Simulation summary

With DFT (r2SCAN), we obtain for matlockite (PbClF) a shear modulus μ of 21 GPa and a Young's modulus of 56 GPa.
With DFT (PBE), we obtain for orthorhombic TiW2SiB4 [Pmmm, #47] a magnetic moment per atom of 0.00 μB per atom.